Computed values

WZ aluminum arsenide, temperature: 300, bands: hse06, carriers: holes, doping: 19; AMSET (r2SCAN's bands fitted to HSE06's, without spin-orbit coupling); Seebeck coefficient calculated with AMSET at room temperature and a hole concentration of 10¹⁹ cm⁻³: 322 μV K⁻¹; (S²σ)_max for hole doping (AMSET, T = 300 K): 23.6 μW/(cm K²); doping-optimised p-type AMSET power factor along the most favourable axis at room temperature: 25.4 μW/(cm K²); p-type power factor anisotropy at room temperature (AMSET, best-axis peak over worst-axis value at the same doping): 1.1; peak p-type ZT at room temperature with an assumed lattice thermal conductivity: 0.47
α-tin monosulfide (space group Pnma), temperature: 300, bands: hse06, carriers: holes, doping: 19; AMSET without the carriers' screening of phonons (r2SCAN's bands fitted to HSE06's, with spin-orbit coupling); Seebeck coefficient calculated with AMSET at room temperature and a hole concentration of 10¹⁹ cm⁻³: 283 μV K⁻¹; (S²σ)_max for hole doping (AMSET, T = 300 K): 8.6 μW/(cm K²); doping-optimised p-type AMSET power factor along the most favourable axis at room temperature: 16.2 μW/(cm K²); p-type power factor anisotropy at room temperature (AMSET, best-axis peak over worst-axis value at the same doping): 12.2; peak p-type ZT at room temperature with an assumed lattice thermal conductivity: 0.21
thallium bismuth telluride (space group R3m), temperature: 300, bands: hse06, carriers: holes, doping: 19; AMSET without the carriers' screening of phonons (r2SCAN's bands fitted to HSE06's, with spin-orbit coupling); Seebeck coefficient calculated with AMSET at room temperature and a hole concentration of 10¹⁹ cm⁻³: 197 μV K⁻¹; (S²σ)_max for hole doping (AMSET, T = 300 K): 18.7 μW/(cm K²); doping-optimised p-type AMSET power factor along the most favourable axis at room temperature: 20.4 μW/(cm K²); p-type power factor anisotropy at room temperature (AMSET, best-axis peak over worst-axis value at the same doping): 1.3; peak p-type ZT at room temperature with an assumed lattice thermal conductivity: 0.31